{"compound": "isolated slab with 3 metal-atom layers built from bulk P42/nmc Hf₀.₅Zr₀.₅O₂ in the (112) orientation", "system": "indexed with a = 3.6 Å, b = 3.6 Å, c = 5.2 Å, alternating Hf/Zr planes, unpassivated, symmetry imposed", "method": "r²SCAN+rVV10", "remark": "not checked against measurements; keeps its phase only while its symmetry is held; the k-mesh can miss a band edge", "electron affinity measured from the bulk E_C to the mean of the two surface vacuum levels [eV]": 1.74}
{"compound": "a free-standing (101) film of 12 cation layers cut from polar orthorhombic (Pca21) HfO2", "system": "polar axis c, with 1 × (OH⁻ added on the positive face and H⁺ added on the negative face) per 36 Å² cell", "method": "r²SCAN+rVV10", "remark": "not checked against measurements; sensitive to the arrangement of H; the k-mesh can miss a band edge", "electron affinity from the bulk CBM at the positive polar surface [eV]": 1.47, "EA (bulk band edge, negative polar face) [eV]": 1.07}
{"compound": "isolated slab with 6 metal-atom layers built from bulk ferroelectric Pca21 ZrO₂ in the (010) orientation", "system": "polar axis ∥ c, double-sided H₂O adsorption at 2 per 27 Å² per face", "method": "one-shot HSE06 on r²SCAN+rVV10 orbitals and geometries", "remark": "not checked against measurements; sensitive to the arrangement of H; the k-mesh can miss a band edge", "electron affinity measured from the bulk E_C to the mean of the two surface vacuum levels [eV]": 2.34}